{"formula": "wurtzite GaN", "sg": "P63mc", "case": "B on Ga's site next to Mn on Ga's site, charge 0, spin 2, about C1 symmetry, nucleus: Ga with 4 N at 1.93 to 1.99 Å, 3.12 Å from the atom with the most spin", "xc": "HSE06", "remark": "the isotropic part lacks core polarization", "gallium-69 hyperfine parameter along the principal axis of weakest coupling [MHz]": 10.7, "middle principal value of A(⁶⁹Ga) by magnitude [MHz]": 11.6, "largest-magnitude principal value of the ⁶⁹Ga hyperfine tensor [MHz]": 14.3}
{"formula": "monoclinic gallia", "case": "pair made of a Si substitutional on Ga and a Ti substitutional on Ga, charge +1, spin 1/2, on the Ga site with 4 O at a mean 1.84 Å and the Ga site with 6 O at a mean 2.00 Å, about Cs symmetry, nucleus: Ga with 6 O at 1.93 to 2.08 Å, 3.07 Å from the atom with the most spin, mean of 2 alike", "xc": "HSE06", "remark": "the isotropic part lacks core polarization", "gallium-69 hyperfine parameter along the principal axis of weakest coupling [MHz]": 121, "middle principal value of A(⁶⁹Ga) by magnitude [MHz]": 122, "largest-magnitude principal value of the ⁶⁹Ga hyperfine tensor [MHz]": 126}